transition-state theory on rev-vdW-DF2//r²SCAN+rVV10 (no better than guessing on published processes) gives the initial uptake of HfCl4 after the inhibitor bis(dimethylamino)dimethylsilane (100 Pa; a full layer wherever it stays) on bare Cu(111) versus amorphous HfO2 with 6.7 OH per nm² (precursor at 10 Pa) (remark: this method missed its lab check on sticking probabilities; first steps on ideal surfaces, not a film's selectivity; one patch of a glass that a learned potential made; the limits are for a further step that takes 1 s or no time; this approach missed its lab check on selectivity; uptake on HfO2 may be too high) a lower bound on log10(r_uptake on Cu(111) / r_uptake on HfO₂) at 150 °C of -8.8, a lower bound on log10(r_uptake on Cu(111) / r_uptake on HfO₂) at 250 °C of -10.2, a lower bound on log10(r_uptake on Cu(111) / r_uptake on HfO₂) at 350 °C of -11.1, an upper bound on log10 of the uptake-rate ratio, Cu(111) to HfO₂, at 150 °C of 0.0, an upper bound on log10 of the uptake-rate ratio, Cu(111) to HfO₂, at 250 °C of 1.9 and an upper bound on log10 of the uptake-rate ratio, Cu(111) to HfO₂, at 350 °C of 2.4.